DFT results

Q: What does r2SCAN give for Zr5TaSi4 (P4/m)?
A: The bulk modulus is 150 GPa.

Q: What does r2SCAN+U give for Ba3V2O7 (I4/mmm)?
A: The mean electron mass is 4.10 electron masses.

Task: estimate the r2SCAN+U result for Rb2InMoF6 (Fm-3m).
Answer: electrons per atom (filled shells, Mo 4d) 3.9, band centre from the valence band top (filled shells, Mo 4d) -2.72 eV, electrons per atom (filled shells, F 2p) 5.7 and band centre from the valence band top (filled shells, F 2p) -4.62 eV

Q: What does r2SCAN+rVV10 give for Bi3CmS6 (P2_1/m)?
A: The electron density of states mass is 0.78 m_e, the effective density of conduction states at 300 K is 1.7e+19 per cm³, the distance to the next conduction band of its spin is 0.39 eV, the hole mass is 1.2 m_e, the hole density of states mass is 1.5 m_e and the effective density of valence states at 300 K is 4.6e+19 per cm³.

Task: estimate the r2SCAN result for ZrP2 (Pnma).
Answer: wavelength (dip in reflectance) 650 nm and reflectance (dip in reflectance) 46 %

Task: estimate the r2SCAN+rVV10 result for Bi4CuTe7 (P-3m1).
Answer: states at the Fermi level per eV per atom of its element (Bi 6s) 0.10, states at the Fermi level per eV per atom of its element (Bi 6p) 0.090, states at the Fermi level per eV per atom of its element (Cu 3d) 0.88, states at the Fermi level per eV per atom of its element (Te 5s) 0.011 and states at the Fermi level per eV per atom of its element (Te 5p) 0.72

Task: estimate the r2SCAN result for CoSn3 (I4_1/acd).
Answer: field gradient Vzz (Co) -0.24 ×10²¹ V/m², field gradient's asymmetry (Co) 0.09, quadrupole coupling size (Co) 2.43 MHz and highest NQR line (Co) 0.521 MHz

Q: What does r2SCAN give for CaAu5Ga (I-4m2)?
A: The energy of formation is -0.43 eV per atom.

Q: What does r2SCAN give for Zr5NbMn6 (Immm)?
A: The resistivity times mean free path along worst axis is 21.3 ×10⁻¹⁶ Ω m² and the spin polarisation of current is 26 %.

Q: What does r2SCAN+rVV10 shifted to the HSE06 gap give for NaTl3Ce2Se6 (C2/m)?
A: The refractive index at long wavelengths is 2.95, the electronic permittivity is 8.70, the refractive index at 589 nm is 3.89, the birefringence at long wavelengths is 0.088, the birefringence at 589 nm is 0.214 and the onset of direct absorption at 1 per μm is 1.54 eV.

Q: What does r2SCAN give for Y2PtAl3 (P63/mmc)?
A: The energy of formation is -0.87 eV per atom.

Task: estimate the r2SCAN result for Hf6ZnGa2 (P-62m).
Answer: states at the Fermi level 0.77 per eV per atom